First-principles data

Within DFT (r2SCAN), an O vacancy (charge +1; the missing O was bonded to 1 Ga and 3 Zn; nearest metals Zn at 1.9 Å, Zn at 1.9 Å, Ga at 2.0 Å, Zn at 2.1 Å and Zn at 3.7 Å) in a-Ga-Zn-O (cation ratio Ga:Zn = 1:1) (remark: not checked against measurements; a learned potential made the glass; this form is never the stable one in HSE06) is found to have a root-mean-square width of the entire electron spin resonance spectrum arising from indium, gallium and hydrogen hyperfine interactions of 7.5 mT, an overall ESR hyperfine broadening from In, Ga and H nuclei (standard deviation σ, single dominant nucleus excluded) of 4.7 mT and a spin PR (fraction of the ~160-atom supercell) of 0.087.

tetragonal Ca₂Au₂Pb [P4/mbm] (r2SCAN structure) was studied in PBEsol + Boltzmann transport with a constant mean free path (remark: the same calculation in r2SCAN missed its lab check; the mean Hall coefficient's sign depends on the scattering that is assumed), where its low-field ordinary Hall constant at 295 K for a field applied along the a direction (positive if hole-like) equals -0.805 ×10⁻¹⁰ m³/C, its weak-field ordinary Hall constant at 295 K for a c-axis field (positive if hole-like) equals 2.39 ×10⁻¹⁰ m³/C and its direction-averaged ordinary low-field Hall coefficient R_H at 295 K (negative for electrons) equals 0.260 ×10⁻¹⁰ m³/C.

the gas-phase reaction SiMe4 + H2O → SiMe3(OH) + CH4 was studied in PBE0-D3(BJ) (remark: not checked against measurements; the barrier from the reactants' complex may be much higher), where its single-step enthalpy of the transition state relative to separated reactants at 298 K equals 190.2 kJ/mol and its S(TS) − ΣS(separated reactants) at 298 K and 1 bar, one step equals -136 J/(mol K).

an unsupported (001) nanosheet comprising 12 cationic layers of orthorhombic Pca21-Hf₀.₅Zr₀.₅O₂ (polar axis c, Hf and Zr in alternate planes, with 2 H2O taken up on each face and 1 × (H⁺ taken off on the positive face and H⁺ added on the negative face) per 26 Å² cell) was studied in r2SCAN+rVV10 (remark: not checked against measurements), where its average net cation charge from Bader analysis in cation layer 7, counted from the face with positive bound charge equals 2.67 e, its average net cation charge from Bader analysis in cation layer 8, counted from the face with positive bound charge equals 2.67 e, its average net cation charge from Bader analysis in cation layer 9, counted from the face with positive bound charge equals 2.67 e, its average net cation charge from Bader analysis in cation layer 10, counted from the face with positive bound charge equals 2.67 e, its average net cation charge from Bader analysis in cation layer 11, counted from the face with positive bound charge equals 2.67 e and its average net cation charge from Bader analysis in cation layer 12, counted from the face with positive bound charge equals 2.68 e.